Simulation summary

Crystal & Theory & Remark & Log10 of the doping limit per cm³ \\
\hline
Al-doped 4H-SiC (10^20.2 cm⁻³) grown at 2200 °C with an anion share of 1 & HSE06 defect energies in mass action & in holes, at the solubility limit & 19.38 \\
WS2 doped to 10^20.62 cm⁻³ with tantalum and grown at 1100 °C in 10^0 bar of hydrogen with the anion chemical potential a fraction 0.75 of the way from the anion-poor to the anion-rich limit & HSE06 defect energies with mass action & hydrogen from H2 or its compound with the anion, whichever gives it the lower chemical potential; in holes, at the solubility limit & 20.75 \\
cadmium-doped GaSe with a dopant concentration of 10^17 cm⁻³, grown at 600 °C and anion share 1 & VASP (PBEsol) & in holes, at the solubility limit & 17.24 \\